1. a-Al2O3 (7.2 OH/nm²), O atom (bonded to C and Ti, and to Al of the surface) of intact adsorbed Ti(OMe)4, coverage = 0.90/nm2: r²SCAN ΔSCF on r²SCAN+rVV10 geometries (remark: its lab check passed, but had no case like this; one small patch, and a learned potential made the glass; the surface is metastable, as it has a lower form) O 1s core ionization energy (relative to the vacuum level of the surface with no adsorbate, calibrated using one experimental peak) 537.60 eV, O 1s binding energy shift relative to the substrate peak 1.57 eV, initial-state contribution to the O 1s core-level shift relative to the substrate peak 1.57 eV, O 1s final-state shift vs. the substrate line 0.00 eV
2. hydroxylated m-HfO2(001) at a bridging OH coverage of 7.6 nm⁻², O atom (in C5H7O2; bonded to C; accepting 2 H bonds from O) of reacted acetylacetone (enol) (split into C5H7O2 (on Hf) and H (on O)), coverage = 0.95/nm2: HSE06 ΔSCF on r²SCAN+rVV10 geometries (remark: its lab check passed, but had no case like this; other products may be lower) O 1s core ionization energy (relative to the vacuum level of the surface with no adsorbate, calibrated using one experimental peak) 536.14 eV, O 1s binding energy shift relative to the substrate peak 0.83 eV
3. Mo(110), with half a layer of O in threefold hollows (2×1), O atom (in C8H8O2Ru; bonded to C, and to 2 Mo of the surface) of reacted tricarbonyl(1,3-cyclohexadiene)ruthenium (split into C8H8O2Ru (on Mo and O) and CO (on Mo)), coverage 0.89 per nm²: RPBE ΔSCF on r²SCAN+rVV10 geometries (remark: its lab check passed, but had no case like this; other products may be lower) O 1s core-electron binding energy (CEBE) from E_F on a scale anchored to one measured line 531.70 eV
4. clean m-ZrO2(-111), O atom (bonded to H and C, and to Zr of the surface) of intact adsorbed acetic acid, coverage = 0.75/nm2: PBEsol ΔSCF on r²SCAN+rVV10 geometries (remark: its lab check passed, but had no case like this; at best metastable, as a reacted form is lower) O 1s core ionization energy (relative to the vacuum level of the surface with no adsorbate, calibrated using one experimental peak) 538.42 eV, O 1s binding energy shift relative to the substrate peak 3.08 eV